First-principles data

| compound | space group | method | remark | excess enthalpy over a mechanical mixture of Cm Ti$_2$Nb$_4$Ni$_9$ and Cm Zr$_4$Ti$_2$Ni$_9$ [meV per atom] |
|---|---|---|---|---|
| Zr3Ti2NbNi9 | Cm | BEEF-vdW | doubtful: it includes the strain energy of another functional's geometry | 4.787 |
| ZrTi$_2$Nb$_3$Ni$_9$ | P1 | BEEF-vdW | doubtful: it includes the strain energy of another functional's geometry | 4.464 |